* α-cristobalite SiO2(101) surface with 4.9 single silanol groups per nm², band of the O-H stretch of OH bonded to Hf (the lower in wavenumber of 2 such; one mode per cell) at the reacting site before the step O-HfCl(OH)2* + H2O → O-Hf(OH)3* + HCl (earlier: HfCl4 binds at O-H and loses Cl as HCl, then H2O replaces the grafted group's Cl with OH, releasing HCl (twice)), slab model with a cell area of 1.6 nm²: rev-vdW-DF2 (remark: such values missed their lab check in r2SCAN+rVV10) harmonic vibrational wavenumber ν̃ 3682 cm-1